DFT results

| Compound | System | Theory | Remark | Result |
|---|---|---|---|---|
| amorphous InGaO_x (In/Ga = 1/5) | O atom (bonded to 1 In and 2 Ga; 2.80 Å from the defect) at an O vacancy holding one H (charge +1; as H on metal; the missing O was bonded to 3 Ga; nearest metals Ga at 1.9 Å, Ga at 2.1 Å, Ga at 2.4 Å, Ga at 3.4 Å and Ga at 3.6 Å) | HSE06 on r2SCAN geometries | such values missed their lab check; a learned potential made the glass; includes a lasting rearrangement of the glass | NQCC C_Q for ¹⁷O 4.80 MHz |
| amorphous InZnO_x (In/Zn = 1/3) | O atom (bonded to 1 In and 2 Zn; 2.99 Å from the defect) at an O vacancy with one H 3.0 Å away (charge -1; as H on metal; the missing O was bonded to 1 In and 3 Zn; the metals nearest to the vacant site are Zn at 1.4 Å, Zn at 1.5 Å, In at 2.1 Å, Zn at 2.5 Å and Zn at 3.2 Å) | LAK on r2SCAN geometries | such values missed their lab check; a learned potential made the glass; it may ionize in a larger cell; metals trap two of the electrons, and in HSE06 such forms are almost never as stable as charge +1 | NQCC C_Q for ¹⁷O 3.15 MHz |
| amorphous-phase Ga2O3 | O atom (of a hydroxyl; neighbours Ga at 1.89 Å (which has 4 O), Ga at 1.92 Å (4 O); H at 0.973 Å; 0.97 Å from the defect) at interstitial H (charge +1; as a hydroxyl; nearest metals Ga at 2.4 Å, Ga at 2.5 Å, Ga at 2.7 Å, Ga at 3.0 Å and Ga at 3.5 Å) | LAK on r2SCAN geometries | such values missed their lab check; a learned potential made the glass; includes a lasting rearrangement of the glass; the sign means little, as η is near 1 | NQCC C_Q for ¹⁷O 7.10 MHz; electric field gradient asymmetry parameter 0.97 |
| amorphous multicomponent oxide with In, Ga and Zn cations in a mole ratio of 5:1:3 | O atom (bonded to 2 In and 2 Zn; 3.79 Å from the defect) at an O vacancy holding two H (charge 0; as two H on metals; the missing O was bonded to 2 In and 2 Zn; nearest metals In at 2.1 Å, Zn at 2.3 Å, In at 2.4 Å, Zn at 2.6 Å and Zn at 3.7 Å) | LAK on r2SCAN geometries | such values missed their lab check; a learned potential made the glass | NQCC C_Q for ¹⁷O -1.59 MHz |
| amorphous multicomponent oxide with In, Ga and Zn cations in a mole ratio of 3:2:1 | O atom (bonded to 2 Ga and 1 Zn; 2.65 Å from the defect) at an O vacancy holding one H (charge -1; as H on metal; the missing O was bonded to 2 In, 1 Ga and 1 Zn; nearest metals Ga at 2.1 Å, In at 2.1 Å, Zn at 2.5 Å, In at 2.5 Å and In at 3.6 Å) | r2SCAN meta-GGA | such values missed their lab check; a learned potential made the glass; metals trap two of the electrons, and in HSE06 such forms are almost never as stable as charge +1; includes a lasting rearrangement of the glass | NQCC C_Q for ¹⁷O 3.29 MHz; electric field gradient asymmetry parameter 0.35 |
| amorphous multicomponent oxide with In, Ga and Zn cations in a mole ratio of 1:2:1 | O atom (bonded to 1 In, 1 Ga and 2 Zn at 1.88 to 2.32 Å) (the lower in coupling of 2 such), quenched structure 5, no defects | HSE06 on r2SCAN geometries | such values missed their lab check; a learned potential made the glass | NQCC C_Q for ¹⁷O -2.85 MHz |
| amorphous Ga-Zn oxide (Ga:Zn = 1:2) | O atom (bonded to 2 Ga and 1 Zn; 3.25 Å from the defect) at interstitial H (charge -1; as a hydroxyl; nearest metals Zn at 2.5 Å, Ga at 2.5 Å, Zn at 2.6 Å, Ga at 2.7 Å and Zn at 2.8 Å) | r2SCAN meta-GGA | such values missed their lab check; a learned potential made the glass; it may ionize in a larger cell; metals trap two of the electrons, and in HSE06 such forms are almost never as stable as charge +1 | NQCC C_Q for ¹⁷O 4.22 MHz; electric field gradient asymmetry parameter 0.52 |
| amorphous InGaO_x (In/Ga = 2/1) | O atom (bonded to 4 In; 2.22 Å from the defect) at an O vacancy (charge +2; the missing O was bonded to 2 In and 1 Ga; nearest metals Ga at 2.6 Å, In at 2.6 Å, In at 2.8 Å, In at 3.2 Å and In at 3.4 Å) | HSE06 on r2SCAN geometries | such values missed their lab check; a learned potential made the glass; includes a lasting rearrangement of the glass | NQCC C_Q for ¹⁷O 2.91 MHz |
| amorphous In-Zn oxide (In:Zn = 1:5) | O atom (bonded to 1 In and 3 Zn at 1.85 to 2.13 Å), defect-free, quenched sample 3 | r2SCAN meta-GGA | such values missed their lab check; a learned potential made the glass; the sign means little, as η is near 1 | NQCC C_Q for ¹⁷O -1.84 MHz; electric field gradient asymmetry parameter 0.92 |
| amorphous InGaO_x (In/Ga = 1/2) | O atom (neighbours Ga at 1.90 Å (which has 4 O), Ga at 2.02 Å (5 O), In at 2.04 Å (4 O); 3.97 Å from the defect) at an O vacancy (charge +2; the missing O was bonded to 3 Ga; nearest metals Ga at 2.1 Å, Ga at 2.4 Å, Ga at 2.5 Å, In at 3.2 Å and Ga at 3.3 Å) | LAK on r2SCAN geometries | such values missed their lab check; a learned potential made the glass | NQCC C_Q for ¹⁷O 5.92 MHz; electric field gradient asymmetry parameter 0.22 |
| amorphous multicomponent oxide with In, Ga and Zn cations in a mole ratio of 2:1:1 | O atom (bonded to 2 Ga and 1 Zn; to 1 In, 2 Ga and 1 Zn without the defect; 1.63 Å from the defect) at an O vacancy (charge +2; the missing O was bonded to 2 Ga and 1 Zn; nearest metals Ga at 1.8 Å, Zn at 1.9 Å, Ga at 2.7 Å, Ga at 2.7 Å and Ga at 3.4 Å) | r2SCAN meta-GGA | such values missed their lab check; a learned potential made the glass | NQCC C_Q for ¹⁷O 4.89 MHz; electric field gradient asymmetry parameter 0.80 |
| amorphous GaZnO_x (Ga/Zn = 5/1) | O atom (bonded to 2 Ga and 1 Zn; 3.36 Å from the defect) at interstitial H (charge +1; as a hydroxyl; nearest metals Ga at 2.3 Å, Zn at 2.3 Å, Ga at 2.7 Å, Ga at 3.0 Å and Ga at 3.6 Å) | r2SCAN meta-GGA | such values missed their lab check; a learned potential made the glass | NQCC C_Q for ¹⁷O 6.16 MHz; electric field gradient asymmetry parameter 0.59 |
| amorphous multicomponent oxide with In, Ga and Zn cations in a mole ratio of 3:1:1 | O atom (bonded to 3 In and 1 Zn; 3.09 Å from the defect) at an O vacancy with one H 2.9 Å away (charge -1; as H on metal; the missing O was bonded to 2 In, 1 Ga and 1 Zn; the metals nearest to the vacant site are Ga at 1.4 Å, In at 2.0 Å, In at 2.2 Å, Zn at 2.4 Å and Ga at 3.2 Å) | LAK on r2SCAN geometries | such values missed their lab check; a learned potential made the glass; the structure isn't a minimum in HSE06; it may ionize in a larger cell; metals trap two of the electrons, and in HSE06 such forms are almost never as stable as charge +1 | NQCC C_Q for ¹⁷O -2.28 MHz |
| amorphous multicomponent oxide with In, Ga and Zn cations in a mole ratio of 10:1:1 | O atom (bonded to 4 In at 2.07 to 2.30 Å), quenched structure 5, no defects | r2SCAN meta-GGA | such values missed their lab check; a learned potential made the glass | NQCC C_Q for ¹⁷O -2.66 MHz; electric field gradient asymmetry parameter 0.78 |
| InGaZnO4 (amorphous, quench rate = 3 K/ps) | O atom (bonded to 2 Ga and 1 Zn; 2.92 Å from the defect) at an O vacancy (charge 0; the missing O was bonded to 1 In, 1 Ga and 1 Zn; nearest metals Ga at 1.6 Å, Zn at 1.6 Å, In at 1.9 Å, Ga at 3.5 Å and Ga at 3.6 Å) | r2SCAN meta-GGA | such values missed their lab check; a learned potential made the glass | NQCC C_Q for ¹⁷O 5.11 MHz; electric field gradient asymmetry parameter 0.23 |
| amorphous In-Ga-Zn oxide (In:Ga:Zn = 1:3:6) | O atom (bonded to 1 Ga and 2 Zn; 3.88 Å from the defect) at interstitial H (charge -1; as H on metal; nearest metals Zn at 1.6 Å, Zn at 1.8 Å, Ga at 2.5 Å, Zn at 3.1 Å and In at 3.2 Å) | HSE06 on r2SCAN geometries | such values missed their lab check; a learned potential made the glass; usually not the lowest form at this charge | NQCC C_Q for ¹⁷O -4.70 MHz |
| amorphous multicomponent oxide with In, Ga and Zn cations in a mole ratio of 4:1:1 | O atom (bonded to 2 In, 1 Ga and 1 Zn; 2.48 Å from the defect) at interstitial H (charge -1; as H on metal; nearest metals Ga at 1.6 Å, Zn at 1.8 Å, In at 2.5 Å, Zn at 2.7 Å and Ga at 3.1 Å) | LAK on r2SCAN geometries | such values missed their lab check; a learned potential made the glass; usually not the lowest form at this charge; includes a lasting rearrangement of the glass | NQCC C_Q for ¹⁷O 3.01 MHz |
| amorphous Ga-Zn oxide (Ga:Zn = 1:5) | O atom (bonded to 1 Ga and 3 Zn; 3.36 Å from the defect) at an O vacancy holding one H (charge +1; as H on metal; the missing O was bonded to 1 Ga and 2 Zn; nearest metals Zn at 1.7 Å, Zn at 1.9 Å, Ga at 2.4 Å, Zn at 2.8 Å and Zn at 2.8 Å) | r2SCAN meta-GGA | such values missed their lab check; a learned potential made the glass | NQCC C_Q for ¹⁷O 1.86 MHz; electric field gradient asymmetry parameter 0.65 |
| amorphous In-Ga oxide (In:Ga = 1:1) | O atom (bonded to 3 In and 1 Ga; 2.71 Å from the defect) at an O vacancy holding one H (charge -1; as H on metal; the missing O was bonded to 1 In and 3 Ga; nearest metals In at 1.5 Å, Ga at 1.7 Å, Ga at 2.1 Å, Ga at 2.7 Å and Ga at 3.0 Å) | HSE06 on r2SCAN geometries | such values missed their lab check; a learned potential made the glass; metals trap two of the electrons, and in HSE06 such forms are almost never as stable as charge +1; includes a lasting rearrangement of the glass | NQCC C_Q for ¹⁷O -1.39 MHz |
| amorphous InZnO_x (In/Zn = 2/1) | O atom (bonded to 2 In and 2 Zn; 2.76 Å from the defect) at interstitial H (charge -1; as H on metal; nearest metals Zn at 1.7 Å, In at 2.0 Å, Zn at 2.5 Å, In at 3.1 Å and In at 3.3 Å) | r2SCAN meta-GGA | such values missed their lab check; a learned potential made the glass; usually not the lowest form at this charge; includes a lasting rearrangement of the glass | NQCC C_Q for ¹⁷O -2.07 MHz; electric field gradient asymmetry parameter 0.71 |
| amorphous InGaO_x (In/Ga = 3/1) | O atom (bonded to 3 In and 1 Ga at 1.87 to 2.38 Å), quenched structure 5, no defects | r2SCAN meta-GGA | such values missed their lab check; a learned potential made the glass | NQCC C_Q for ¹⁷O 2.55 MHz; electric field gradient asymmetry parameter 0.82 |
| amorphous multicomponent oxide with In, Ga and Zn cations in a mole ratio of 1:1:2 | O atom (bonded to 1 In and 2 Ga; 2.95 Å from the defect) at an O vacancy with one H 3.4 Å away (charge -1; as H on metal; the missing O was bonded to 1 Ga and 3 Zn; the metals nearest to the vacant site are Zn at 1.5 Å, Ga at 1.6 Å, Zn at 2.8 Å, Zn at 3.3 Å and Zn at 3.4 Å) | r2SCAN meta-GGA | such values missed their lab check; a learned potential made the glass; metals trap two of the electrons, and in HSE06 such forms are almost never as stable as charge +1 | NQCC C_Q for ¹⁷O 5.84 MHz; electric field gradient asymmetry parameter 0.51 |
| amorphous multicomponent oxide with In, Ga and Zn cations in a mole ratio of 2:1:3 | O atom (bonded to 2 In and 1 Zn; 3.11 Å from the defect) at an O vacancy (charge 0; the missing O was bonded to 3 In; nearest metals In at 1.9 Å, In at 2.0 Å, In at 2.6 Å, Ga at 2.7 Å and Ga at 3.2 Å) | HSE06 on r2SCAN geometries | such values missed their lab check; a learned potential made the glass | NQCC C_Q for ¹⁷O 5.32 MHz |
| amorphous InZnO_x (In/Zn = 5/1) | O atom (bonded to 2 In and 1 Zn; 1.56 Å from the defect) at interstitial H (charge -1; as a hydroxyl; nearest metals Zn at 2.5 Å, Zn at 2.6 Å, In at 2.7 Å, In at 2.7 Å and In at 2.8 Å) | r2SCAN meta-GGA | such values missed their lab check; a learned potential made the glass; it may ionize in a larger cell; metals trap two of the electrons, and in HSE06 such forms are almost never as stable as charge +1 | NQCC C_Q for ¹⁷O 4.25 MHz; electric field gradient asymmetry parameter 0.64 |